A Ga atom (with a share of the trapped electrons; neighbours O at 1.77, 1.83 and 1.84 Å; nearest metal Zn at 2.75 Å; 1.71 Å from the defect) at an O vacancy (charge 0; the missing O was bonded to 1 In, 1 Ga and 1 Zn; nearest metals In at 1.6 Å, Ga at 1.7 Å, Zn at 1.8 Å, In at 3.7 Å and Zn at 4.0 Å) in amorphous InGaZnO4 of low density (4.75 g/cm³) was studied in LAK on r²SCAN geometries (remark: such values missed their lab check; a learned potential made the glass; the sign means little, as η is near 1), where its quadrupole coupling C_Q of ⁷¹Ga equals -23.2 MHz and its field-gradient asymmetry η equals 0.87.